compound, system, theory, remark, result
"missing O atom with S added, near the boundary of amorphous HfO2 on amorphous InGa3Zn2O8", 0.2 Å into the a-HfO2 from interface 1, HSE06, one site in one model; a metastable level; includes a wider rearrangement of the stack; this method missed its lab check, "Et − Ev (+1/0), a-InGa3Zn2O8 1.85 eV"
complex of one oxygen vacancy and 2 hydrogen atoms near the a-Al2O3/a-InGa3Zn2O8 interface, 5.2 Å into the a-Al2O3 from interface 1, HISS, one site in one model; one charge is only metastable; the passivant doesn't stay bonded at the defect; the same calculation in HSE06 missed its lab check, "Et − Ev (+4/+3), a-InGa3Zn2O8 5.05 eV"